Task: estimate the hybrid DFT (HSE06) result for a neutral Al-on-Ag antisite defect (Al_Ag) (site 1 of 3) in Al6Ag6La [C2/m, no. 12] (26-atom cell, from the pure elements) (remark: doubtful: it includes the strain energy of another functional's geometry).
Answer: defect formation enthalpy ΔHf 0.10 eV

Q: What does hybrid DFT (HSE06) give for a neutral missing S atom (v_S) in Ag2TeS [Pc, no. 7] (32-atom cell, from the pure elements) (remark: doubtful: it includes the strain energy of another functional's geometry)?
A: The defect formation enthalpy ΔHf is 0.43 eV.

Q: What does DFT (r2SCAN) give for a neutral Zr vacancy in ZrAuInSn [Pmmm] (32-atom cell, from the pure elements)?
A: The defect formation enthalpy ΔHf is 1.17 eV.

Q: What does PET-OMat-S+D3(BJ) (machine-learned potential) give for a neutral As-on-Ga antisite defect (As_Ga) (site 2 of 2) in Ga2In6As7Sb [Cm, no. 8] (48-atom cell, from the pure elements)?
A: The defect formation enthalpy ΔHf is 1.39 eV.

Task: estimate the r2SCAN+D3(BJ) result for a neutral Rb vacancy (10-fold site) in Rb5AuO2Po [P4/mmm] (36-atom cell, from the pure elements).
Answer: defect formation enthalpy ΔHf 2.44 eV

Q: What does DFT (PBEsol) give for a neutral missing Te atom (v_Te) (site 1 of 3) in Cd6STe5 [C222, no. 21] (24-atom cell, from the pure elements)?
A: The defect formation enthalpy ΔHf is 2.44 eV.

Q: What does DFT (r2SCAN) give for a neutral In-on-Pt antisite (site 2 of 3) in Y2Pt4InGa3 [P-4m2] (30-atom cell, from the pure elements)?
A: The defect formation enthalpy ΔHf is 1.78 eV.

Task: estimate the DFT (PBEsol) result for a neutral missing Cu atom (v_Cu) in rhombohedral perovskite CuLaO3 (40-atom cell, from the pure elements) (remark: doubtful: two programs disagree under PBEsol).
Answer: defect formation enthalpy ΔHf 2.66 eV